Calculated properties

A surface Ru atom (bonded to O and 9 Ru, and to Pt of the adsorbate; 1.1 Å below the adsorbate-free surface's top heavy atom; one of 2 alike) beside the adsorbed product of the step Pt(MeCp)Me3 → Pt(MeCp)Me2* + Me* on Ru(0001) slab with an ordered (2×2) overlayer of O adatoms in threefold hcp positions (¼ monolayer) (surface concentration Γ = 0.99 nm⁻²) was studied in r²SCAN ΔSCF on r²SCAN+rVV10 geometries (remark: its lab check passed, but had no case like this; the product may have lower forms), where its Ru 3d5/2 XPS peak position on a Fermi-referenced binding-energy scale calibrated with one measured line equals 280.20 eV, its ruthenium 3d5/2 core-electron binding energy shift (ΔCEBE) from the same level in the substrate equals 0.20 eV, its Ru 3d5/2 CLS in the initial-state approximation, relative to the substrate peak equals 0.23 eV and its ΔBE_final(Ru 3d5/2) vs. substrate peak equals -0.03 eV.